DFT results

Within r2SCAN+rVV10, the etch step F2(g) → F (on a further Br) + F (on the site's neighbour Br), with the surface's Si-Br parted (the first reaction of F2 near the Si-Si back bond of (*Si)2SiBr2; once the site has reacted with 1 Br2) on (100) silicon with a 2×1 dimer reconstruction and every dimer atom singly Br-terminated (1.18 nm² slab model) (remark: includes the strain of a crowded layer; one ligand starts as a bridge to another atom) is found to have a ΔZPE_ads (before reaction) of 0 eV and a ZPE correction to the reaction energy (separated reactants → product) of 0.03 eV.
Within r2SCAN+rVV10, the ligand transfer F* + AlCl3 → Cl* + AlFCl2, which hands Cl to a top Zn atom (originally bonded to 5 F) on ZnF$_{2}$(110) (A = 1.65 nm² per surface cell) is found to have a zero-point vibrational energy correction to the adsorption energy before reaction of 0.04 eV and a difference in zero-point vibrational energy between the separated products and the separated reactants of 0.00 eV.
The etch step CH3Cl(g) → CH3 (on 3 Ti) + Cl (on 3 Ti) (CH3Cl breaking its C-Cl bond) on unpassivated TiN(111) terminated by Ti (A = 0.93 nm² per surface cell) was studied in r2SCAN+rVV10 (remark: its electronic state is in doubt; r2SCAN+rVV10's magnetism here may be an artefact), where its zero-point vibrational energy correction to the adsorption energy before reaction equals 0.02 eV and its zero-point energy correction to the reaction energy, from separated reactants to product equals -0.06 eV.
Within r2SCAN+rVV10, the reaction B(C2H5)3(g) + NH2* → NH(B(C2H5)2)* + C2H6(g) (exchange with a surface group; the two bonds swap partners) at a surface Al atom on AlN(0001) that is otherwise H-covered (H on three top atoms in four, a neighbouring Al bears H, 1.00 nm² cell) (remark: includes a rearrangement of the surface; the surface rearranged as it relaxed) is found to have a ΔE$_{ZPE}$ for reactant adsorption before reaction of 0.03 eV.